T-phase (P42/nmc) Hf0.5Zr0.5O2 (100) film with 3 layers of metal ions and vacuum on both sides, Miller indices referred to a 3.6 × 3.6 × 5.2 Å cell, alternating Hf and Zr planes, clean surface | one-shot HSE06 on r2SCAN+rVV10 orbitals and geometries (remark: not checked against measurements; the film left that phase as it relaxed, and what it became depends on the search) | surface excess energy per unit area relative to the parent crystal, averaged over both sides 1.347 J/m2 | energy above the bulk monoclinic (P21/c) polymorph 1165.3 meV per cation
substrate-free HfO2 film with a thickness of 8 cation layers, cut parallel to the (101) plane of the polar Pca21 crystal, polar axis ∥ c, biaxial strain ε = -3%, uncapped, P+ and P− faces as in the as-cut film | PBEsol on r2SCAN+rVV10 geometries (remark: not checked against measurements; the film left that phase as it relaxed, and what it became depends on the search) | slab excess energy over the equally strained bulk, divided by the combined area of both faces 1.787 J/m2 | energy relative to the unstrained bulk monoclinic (P21/c) phase 617.8 meV per cation | ΔE_vac (P+ surface minus P− surface) 0.00 eV